Calculated properties

compound	space group	system	theory	remark	result
a-GaZnO (Ga:Zn = 2:1)	-	Ga atom (neighbours O at 1.80, 1.81 and 1.86 Å; H at 1.61 Å; nearest metal Ga at 3.04 Å; 1.61 Å from the defect) at an O vacancy holding one H (charge +1; as H on metal; the missing O was bonded to 3 Ga; nearest metals Ga at 1.7 Å, Ga at 2.1 Å, Ga at 3.0 Å, Ga at 3.0 Å and Zn at 3.1 Å)	HSE06 ΔSCF on r2SCAN geometries	not checked against measurements; a learned potential made the glass; without the cell's charged background, about 0.2 eV higher per unit of positive charge	core-level Ga 2p binding-energy shift (relative to its element's mean in the defect-free film) 0.18 eV
adsorbed AlHCl<sub>2</sub> on Al-terminated NiAl(100)	-	-	r2SCAN+rVV10//rev-vdW-DF2	the same calculation in rev-vdW-DF2 missed its lab check	adsorption energy (negative if bound) -2.77 eV; formation energy (against Al(s), HCl(g) and H2(g)) -4.45 eV
CuBe	Pm-3m, no. 221	tensile axis ∥ [111], all other σ<sub>ij</sub> = 0	DFT-r2SCAN	-	true tensile stress (at 1% tensile strain) 3.14 GPa; true tensile stress (at 2.5% tensile strain) 7.33 GPa; true tensile stress (at 5% tensile strain) 13.1 GPa; true tensile stress (at 7.5% tensile strain) 17.5 GPa; true tensile stress (at 10% tensile strain) 21.1 GPa
rhombohedral (R3m) InGaZnO<sub>4</sub> in which 4% of the Ga is replaced by Ta ([Ta] = 4.9×10²⁰ cm⁻³)	-	layered Ga/Zn ordering, periodically repeated neutral impurities, r2SCAN lattice of the pure host crystal, spin-orbit coupling not included	TASK on r2SCAN geometries	the same calculation in HSE06 missed its lab check	optical effective mass along c (undoped host with as many electrons in rigid bands) 0.444 m_e; optical effective mass perpendicular to c (undoped host with as many electrons in rigid bands) 0.415 m_e
bare Cu(110)	-	ordered monolayer of the thiol C8H18S (R-SH → RS* + ½ H2, R = octyl), 3.72 molecules per nm², 1 per cell	r2SCAN+rVV10 on rev-vdW-DF2 geometries	not checked against measurements	work function of the uncoated surface 4.55 eV
amorphous In-Ga oxide (In:Ga = 1:5)	-	Ga atom (bonded to 4 O; 3.12 Å from the defect) at interstitial H (charge -1; as H on metal; nearest metals Ga at 1.6 Å, Ga at 2.1 Å, In at 2.9 Å, Ga at 3.0 Å and Ga at 3.0 Å)	DFT-r2SCAN	not checked against measurements; a learned potential made the glass; usually not the lowest form at this charge; without the cell's charged background, about 0.2 eV higher per unit of positive charge; with the core hole its sign may differ	initial-state Ga 1s binding-energy shift (relative to its element's mean in the defect-free film) -0.18 eV; initial-state Ga 1s binding-energy shift (relative to the same atom without the defect) -0.20 eV
interstitial H in amorphous Ga-Zn-O with an Ga/Zn atomic ratio of 1/5	-	150-atom supercell, sample 7	r2SCAN + transition-state theory	a learned potential made the glass; not checked against measurements	ratio of the proton's diffusivity to the deuteron's (at 100 °C) 3.0
zincblende ZnS(110) surface with one H<sub>2</sub>S adsorbed per surface Zn atom and 1/3 of the molecules dissociated to SH + H	-	band of the Zn-S stretch of SH bonded to Hf and Zn (mixed with the antisymmetric Hf-Cl stretch of Cl bonded to Hf; 2 modes per cell) at the reacting site after the step S-H* + HfCl4 → S-HfCl3* + HCl, 1.2 nm² supercell	r2SCAN+rVV10	the product may have lower forms	harmonic wavenumber of the band's lowest mode 302 cm-1; harmonic wavenumber of the band's highest mode 334 cm-1
alpha-alumina	-	O self-interstitial paired with a La-on-Al substitution, charge -2, atom: Al with 6 O at 1.86 to 1.92 Å, 3.3 Å from the defect	HSE06 ΔSCF on r2SCAN geometries	such values missed their lab check, which had only other elements	core-level Al 2p binding-energy shift (relative to the perfect crystal) -0.96 eV
Si-site P complexed with H in the vicinity of the interface between SiO<sub>2</sub> and basal-plane 4H-SiC	-	4H-SiC(0001) Si-face/SiO<sub>2</sub>, interface no. 1, 3.2 Å on the semiconductor side	DFT-HSE06	one site in one model; not checked against measurements	binding energy (positive if bound) relative to interstitial H 7.0 Å into the 4H-SiC (Fermi level at mid-gap of 4H-SiC) 0.15 eV; binding energy (positive if bound) relative to interstitial H 7.0 Å into the 4H-SiC (Fermi level at the CBM of 4H-SiC) 0.61 eV
ditungsten carbide (W<sub>2</sub>C)	P-31m, no. 162	Ga diffusing interstitially	DFT-r2SCAN	-	Bader charge of Ga (at the transition state) -0.10 e; magnetic moment of Ga (at the transition state) 0 μB; relaxation volume (at the transition state) 16.0 Å³; shortest Ga-W distance (at the transition state) 2.28 Å; shortest Ga-C distance (at the transition state) 2.73 Å
amorphous InGaZnO<sub>4</sub> surface carrying 6.9 × 10¹⁴ OH/cm²	-	band of the rock of CH3 bonded to C (the 2nd highest in wavenumber of 3 such; one mode per cell) at the reacting site after the step O-AlMe(OiPr)* + H2O → O-Al(OH)(OiPr)* + CH4 (earlier: AlMe2(OiPr) monomer binds at O-H and loses Me as CH4), 1.2 nm² supercell	rev-vdW-DF2	such values missed their lab check in r2SCAN+rVV10; one small patch, and a learned potential made the glass; the product may have lower forms	harmonic wavenumber 1096 cm-1
beta-gallium oxide	C2/m, no. 12	Ga vacancy defect paired with a Sn-on-Ga substitution, charge -1, spin 1/2, on the Ga site with 4 O at a mean 1.84 Å and the Ga site with 4 O at a mean 1.84 Å, about Cs symmetry, nucleus: O with 2 Ga at 1.98 to 1.99 Å, with the most spin	DD-PBE0 on HSE06 geometries	this charge is never the stable one	isotropic ¹⁷O hyperfine coupling a -47.2 MHz; axial ¹⁷O hyperfine coupling b (A∥ = a + 2b) -136 MHz; quadrupole coupling eQVzz/h of ¹⁷O -14.8 MHz; net spin on the atom (in its Voronoi cell) 0.938 electrons
gaseous BFBr	-	name: bromofluoroboron	G0W0@ωB97X-D3(BJ)//ωB97X-D3(BJ)	not checked against measurements	binding energy of occupied level 1 (counted from the highest, with levels of like energy grouped) 9.4 eV; binding energy of occupied level 2 (counted from the highest, with levels of like energy grouped) 11.8 eV; binding energy of occupied level 3 (counted from the highest, with levels of like energy grouped) 12.0 eV; binding energy of occupied level 4 (counted from the highest, with levels of like energy grouped) 12.0 eV; binding energy of occupied level 5 (counted from the highest, with levels of like energy grouped) 14.7 eV; binding energy of occupied level 6 (counted from the highest, with levels of like energy grouped) 15.4 eV
reaction HCl* → Cl* + H* on Si-terminated IrSi(011) (axes b < a < c) precovered with 8.9 Cl per nm²	-	1.57 nm² surface supercell	RPBE//rev-vdW-DF2	not checked against measurements	reaction energy (each species adsorbed separately) 0.03 eV
amorphous In-Ga oxide (In:Ga = 1:1)	-	O atom (bonded to 3 Ga at 1.85 to 1.95 Å), defect-free, quenched sample 7	r2SCAN with semicore states	such values missed their lab check; a learned potential made the glass	quadrupole coupling C_Q of ¹⁷O 7.19 MHz
HfZrO4	Pc	C on O's site next to W on Hf's site, an ordered alloy, in its lowest form at each charge	DFT-HSE06	the supercell may bias an open shell's anisotropy; not checked against measurements	change in formation energy at a hydrostatic volume change of -1.5% (charge -1, Fermi level at the valence band top) 77 meV; change in formation energy at a hydrostatic volume change of +1.5% (charge -1, Fermi level at the valence band top) -76 meV; change in formation energy at -2% biaxial strain in the (001) plane (charge -1, Fermi level at the valence band top) 118 meV; change in formation energy at +2% biaxial strain in the (001) plane (charge -1, Fermi level at the valence band top) -141 meV; change in formation energy at -1% strain under uniaxial stress along [100] (charge -1, Fermi level at the valence band top) 4 meV; change in formation energy at +1% strain under uniaxial stress along [100] (charge -1, Fermi level at the valence band top) -12 meV
model 2 of an amorphous SiO<sub>2</sub> film on amorphous InGaZnO<sub>4</sub>	-	O atom (bonded to 1 Zn at 2.03 Å and 2 In at 2.09 to 2.10 Å; 2.6 Å from the defect's centre; 3.1 Å into the amorphous InGaZnO4 from the interface) at a Ga vacancy with added H (charge 0; 1.3 Å into the amorphous InGaZnO4 from the interface) in a stack	r2SCAN ΔSCF on HSE06 geometries	atoms' shifts narrowly missed their lab check; one small model of the interface; includes a wider rearrangement of the stack; atoms move off their sites	core-level O 1s binding-energy shift (relative to the mean line inside the amorphous InGaZnO4 without the defect) -0.67 eV
migration of the complex of substitutional Ni and a vacancy on Al sites along the Σ3 (111) symmetric tilt grain boundary about [1-10] in CsCl-structured IrAl	-	-	RPBE	not checked against measurements	segregation energy from the same defect in bulk IrAl (negative if bound) 2.21 eV
amorphous In-Ga-Zn oxide (In:Ga:Zn = 1:3:2)	-	O atom (bonded to 1 Ga and 2 Zn; 2.64 Å from the defect) at an O vacancy with one H 2.2 Å away (charge -1; as H on metal; the missing O was bonded to 3 Ga; the metals nearest to the vacant site are Ga at 1.6 Å, Ga at 1.6 Å, Ga at 2.5 Å, Ga at 3.2 Å and Ga at 3.3 Å)	HSE06 on r2SCAN geometries	such values missed their lab check; a learned potential made the glass; metals trap two of the electrons, and in HSE06 such forms are almost never as stable as charge +1	quadrupole coupling C_Q of ¹⁷O 5.16 MHz
F (interstitial) at the (110) RuAl // (0001) Ti coincidence interface	-	ground-state site, 1 solute atom / 1.26 nm², 10:18 surface-cell match, in-plane rotation 5.3°, strain in Ti -2.2% and -4.2%	DFT-r2SCAN	an idealized interface, with no sites tried inside the Ti; a lower, rearranged form isn't counted	shortest F-Ti distance from the solute 2.00 Å; Hirshfeld magnetic moment of the F solute 0.00 μB; Voronoi volume of the F solute 11.4 Å³
H-covered ZrN(100) at a coverage of 28.6 H atoms/nm², starting from the clean surface	-	surface unit cell of 0.84 nm²	r2SCAN+rVV10	a rebuilt layer, which a real surface needn't reach	mean Bader charge before the modification (surface Zr bonded to 1 H of the added atoms) 1.91 e; mean Bader charge after the modification (surface Zr bonded to 1 H of the added atoms) 1.95 e; mean length of the intact back bonds to N before the modification (surface Zr bonded to 1 H of the added atoms) 2.288 Å; mean length of the intact back bonds to N after the modification (surface Zr bonded to 1 H of the added atoms) 2.273 Å
monoclinic hafnium oxide	P2<sub>1</sub>/c, no. 14	Ti-on-Hf substitution paired with a Lu-on-Hf substitution, charge +1, spin 1, about C1 symmetry, nucleus: Lu with 7 O at 2.14 to 2.30 Å, part of the defect, 3.88 Å from the atom with the most spin	r2SCAN on HSE06 geometries	-	net spin on the atom (in its Voronoi cell) 0.007 electrons
one gallium atom incorporated substitutionally on the tantalum sublattice 0.6 Å beneath the epsilon-TaN(10-11) surface terminated by nitrogen	-	off-site relaxation of Ga	rev-vdW-DF2	-	height of Ga above the clean surface's top atoms 0.31 Å; displacement of Ga from the lattice site 1.09 Å; distance from Ga to the nearest N 1.97 Å; distance from Ga to the nearest Ta 2.81 Å; Bader charge of Ga 0.48 e; largest displacement of a host atom 0.19 Å
2H-molybdenum disulfide	P6<sub>3</sub>/mmc, no. 194	Re-on-Mo substitution paired with a C-on-S substitution, 2H polytype, at the measured lattice, charge 0, Cs symmetry, local vibrational mode: the 3rd highest of 3	DFT-HSE06	-	harmonic wavenumber 593 cm-1
β-ZrF<sub>4</sub>(100) with one added ZrF<sub>4</sub> unit	-	reaction Zr* + 4 F* + 3 CH3COOH(g) → ZrF(CH3COO)3(g) + 3 HF(g) at the added Zr atom (originally bonded to 6 F), surface unit cell of 1.54 nm²	ωB97M-V//r2SCAN+rVV10	r2SCAN+rVV10 missed its lab check on which materials etch	overall reaction energy per atom removed 2.22 eV
Mo(110) (clean)	-	band of the bend of SiH bonded to four Mo (2 modes per cell) at the reacting site after the step SiH2* → SiH* + H* (earlier: SiH4 dissociates at its bond to H, then the fragment gives H to the face), 1.1 nm² supercell	r2SCAN+rVV10	such values missed their lab check in r2SCAN+rVV10; the product may have lower forms	harmonic wavenumber (intensity-weighted mean) 469 cm-1; harmonic wavenumber with D in place of H 339 cm-1
nickel interstitial in amorphous SiOCN with 11% hydrogen	-	defect charge -1, E<sub>F</sub> at mid-gap, mean over cells (lowest-energy site in each)	r2SCAN+rVV10 on r2SCAN geometries	not checked against measurements; the glass is a bond-switching model	solution energy (against bulk Ni) 2.58 eV; solution energy (against a free Ni atom) -2.27 eV
clean (0001)-oriented surface of La<sub>2</sub>O<sub>3</sub> in the hexagonal phase	-	reaction La(tfac)2* + Htfac(g) → La(tfac)3* + H* (on O) (tfac = trifluoroacetylacetonate) at a top La atom (originally bonded to 6 O), surface unit cell of 1.20 nm²	HSE06-D3(BJ)//r2SCAN+rVV10	not checked against measurements; crowded by its periodic images	reaction energy of the ligand's uptake -2.10 eV
silicon (Si)	Fd-3m, no. 227	substitutional Se on the Si site at a perfect screw dislocation, Burgers vector 1/2⟨110⟩, line along ⟨110⟩, core structure: glide set, reconstructed with a double period, one defect per 15.4 Å of line	DFT-r2SCAN	not checked against measurements	transition level above the bulk valence band (+1/0, at the core) 0.37 eV; transition level above the bulk valence band (+2/+1, in the bulk) 0.23 eV; transition level above the bulk valence band (+1/0, in the bulk) 0.58 eV
amorphous SiO_x network with stoichiometry x = 1.5 (represented by Si<sub>44</sub>O<sub>66</sub>)	-	reaction Si-Si + H2 → Si-H + H-Si of one molecule with one Si-Si bond, at one 2.34 Å bond picked as typical, with the attacked Si bonded to 2 O and 2 Si, and the leaving Si to 4 Si at angles of 96°, 97° and 104° to the bond, in the product	r2SCAN+rVV10	the glass is a bond-switching model	Bader charge of the attacked Si 2.27 e; Bader charge of the leaving Si 0.92 e; Bader charge of the molecule's attacking H -0.69 e; Bader charge of the transferred H -0.60 e
Si<sub>3</sub>N<sub>4</sub> (amorphous, rearranged, with NH<sub>2</sub> and NH)	-	one impact of a neutral 50 eV Ar atom, incidence at 55° to the normal, projectile path 1.34 Å from H 2.4 Å under the surface top and 1.36 Å from N 3.0 Å under the surface top, 0 K slab	r2SCAN molecular dynamics	one trajectory, not a mean; a learned potential made the glass	greatest depth of the Ar (below the host's highest atom, negative above it) 1.95 Å; closest approach of the projectile to any H atom 1.72 Å; closest approach of the projectile to any N atom 1.73 Å; closest approach of the projectile to any Si atom 1.62 Å; greatest recoil energy of any of the slab's Si atoms 3.28 eV; greatest recoil energy of any of the slab's N atoms 7.53 eV